Calculations on orthorhombic hafnium titanium nitride Hf₃TiN₅ (Cmcm) with r2SCAN yield a cell volume per atom of 11.6 Å³/atom.